CuNi2AgAl4 (space group No. 123) / PET-OMat-S (machine-learned potential) / ΔEf -0.35 eV atom⁻¹
HfGeN2 (space group No. 123) / PBEsol / lowest optical-branch frequency at the BZ center (negative for an imaginary mode) -133.2 cm-1
BaSrF4 (space group Fd-3m) / r2SCAN+rVV10 (remark: doubtful: it includes the strain energy of another functional's geometry) / relative energy vs. R-3m ordering 0.280 meV per atom
strontium dicarbide-II, [001] axis strained by -3%, remaining dimensions unchanged / PBE0@PBE / calculated smallest direct gap 4.547 eV